Computed values

Task: estimate the r2SCAN+U result for MoInSr2O6 [P21/c].
Answer: net magnetization 0.10 μB/atom

Q: What does r2SCAN+rVV10 give for InCu3I6 [P31m]?
A: The net magnetization is 0.00 μB/atom.

Task: estimate the HSE result for thortveitite-type Sc2Ge2O7 [C2/m].
Answer: net magnetization 0.00 μB/atom

Q: What does r²SCAN give for Rb3SiF7 [Pm-3m]?
A: The net magnetization is 0.00 μB/atom.

Task: estimate the GGA-PBE result for V2Sc3Si4 [P21/c].
Answer: net magnetization 0.00 μB/atom

Q: What does r²SCAN give for Ac2MgSiO6 [Cmc21]?
A: The net magnetization is 0.00 μB/atom.

Task: estimate the GGA-PBE result for NbRhSb [Pnma].
Answer: net magnetization 0.00 μB/atom

Task: estimate the GGA-PBE result for calcite-type MgCO3.
Answer: net magnetization 0.00 μB/atom